CdIn2GeN4 (space group Pmn21, #31); derived from HSE06 and from an estimate of the branch point (r2SCAN); shifted BPE referenced to the bottom of the conduction band 0.54 eV
Fm-3m Li2S(110) on F-43m GaN(110); r2SCAN+rVV10; work per unit area to separate the interface into two free surfaces 0.924 J/m2; shortest nearest-neighbour distance across the interface 2.02 angstrom; interface dipole -0.676 eV
Y3Si5 on a BeTe(110) substrate; DFT (r2SCAN); interfacial energy per unit area (γ_int) -0.242 J/m2
cubic LiCl(100)/cubic BeSe(110) interface, fit 2; r2SCAN+rVV10 with HSE06 band edges; valence-band edge of the film above that of the substrate -2.67 eV; conduction-band edge of the film above that of the substrate 1.89 eV
TiN(001) bonded to TiO2(101) (rutile type); r2SCAN+rVV10 (remark: this method failed a lab check: a work of adhesion's change between two substrates); reversible work per unit area to separate the interface into two free surfaces 1.14 J/m2; effective work of adhesion min(W_sep, 2γ_metal) 1.14 J/m2; Young–Dupré contact angle 111 °
cubic BaF2(110) on zircon-type HfSiO4(100); r2SCAN+rVV10; work per unit area to separate the interface into two free surfaces 1.00 J/m2; shortest nearest-neighbour distance across the interface 2.07 angstrom; interface dipole -2.40 eV
fcc Au(111) on trigonal MgCl2(0001); r2SCAN+rVV10 (remark: this method failed a lab check: work of separation); work per unit area to separate the interface into two free surfaces 0.320 J/m2
scheelite-type CaZnF4(001) on pyrochlore La2Sn2O7(100); r2SCAN+rVV10; work per unit area to separate the interface into two free surfaces 1.18 J/m2; shortest nearest-neighbour distance across the interface 2.05 angstrom; interface dipole 0.426 eV
monoclinic CuAl(001) on zinc-blende ZnTe(100), fit 2; r2SCAN+rVV10; shortest nearest-neighbour distance across the interface 2.52 angstrom; interface dipole 0.0736 eV
orthorhombic Ru5Si3(010) on rock-salt MgO(100); r2SCAN+rVV10 (remark: this method failed a lab check: work of separation); work per unit area to separate the interface into two free surfaces 0.949 J/m2
trigonal Ag2BaS2(10-11)/wurtz-stannite Cu2HgSiSe4(010) interface; r2SCAN+rVV10 with HSE06 band edges; valence-band edge of the film above that of the substrate 0.240 eV; conduction-band edge of the film above that of the substrate 1.19 eV
hexagonal Pt2Ge(10-11) on cubic CaO(100); r2SCAN+rVV10 (remark: this method failed a lab check: work of separation); work per unit area to separate the interface into two free surfaces 1.32 J/m2